First-principles data

Calculations on LaLi$_3$CSe (#156) with AM05 yield a hole mass (harmonic mean over directions) of 1.123 m_e.

Calculations on the (001) surface of rock-salt AlAs (Fm-3m) (13.1 Å film) with optB88-vdW (remark: doubtful: it includes the strain energy of another functional's geometry) yield a surface energy of 0.54 J/m².